First-principles data

Crystal & Symmetry & Theory & Result \\
\hline
SrCaNi$_{4}$ & F$\bar{4}$3m, no. 216 & r2SCAN & magnetic moment at the Ni site 0.21 μB \\
RhF$_{4}$ & Fdd2, no. 43 & r2SCAN & magnetic moment at the Rh site 0.51 μB \\
V$_{5}$Fe$_{4}$P$_{4}$ & I4/m, no. 87 & r2SCAN & magnetic moment at the Fe site 2.44 μB; magnetic moment at the P site -0.04 μB \\
Sr2CeI6 & C2/m, No. 12 & r2SCAN+rVV10 & magnetic moment at the Ce site 1.57 μB \\
TaCo$_{4}$Rh & F$\bar{4}$3m, no. 216 & r2SCAN & magnetic moment at the Ta site -0.34 μB; magnetic moment at the Co site 1.89 μB; magnetic moment at the Rh site 0.57 μB \\
V$_{3}$TeI$_{4}$Br$_{3}$ & P1, no. 1 & r2SCAN+U+rVV10 & magnetic moment at the Te site -0.17 μB \\
Fe$_{3}$Ni$_{4}$Ga & I4/mmm, no. 139 & r2SCAN & magnetic moment at the Ni site 0.69 μB; magnetic moment at the Ga site -0.05 μB \\
Na2Eu(CO3)F3 & Pbca & r2SCAN & magnetic moment at the Eu site 5.97 μB \\
LiNpCl$_{5}$ & C2/c, no. 15 & r2SCAN+U & magnetic moment at the Np site 2.86 μB \\
Tl4CdPu3O12 & Im-3m & r2SCAN & magnetic moment at the Pu site 2.01 μB \\
Rb$_{2}$KNiF$_{6}$ & I4/mmm, no. 139 & r2SCAN+U & magnetic moment at the Ni site 0.89 μB \\
Hg$_{3}$VSe$_{2}$F$_{6}$ & C2/m, no. 12 & r2SCAN+U+rVV10 & magnetic moment at the V site 0.79 μB \\
Ba$_{6}$AuIn$_{2}$N & P2$_{1}$/c, no. 14 & r2SCAN & magnetic moment at the In site 0.36 μB \\
TlCrTiCl$_{6}$ & C2/c, no. 15 & r2SCAN+U+rVV10 & magnetic moment at the Cr site 3.44 μB; magnetic moment at the Ti site 0.84 μB \\
C$_{14}$H$_{28}$MnN$_{2}$O$_{12}$S$_{2}$ & P$\bar{1}$, no. 2 & r2SCAN+rVV10 & magnetic moment at the Mn site 4.24 μB \\
MnNi2Au & I4/mmm & r2SCAN & magnetic moment at the Mn site 3.81 μB; magnetic moment at the Ni site 0.52 μB; magnetic moment at the Au site 0.06 μB \\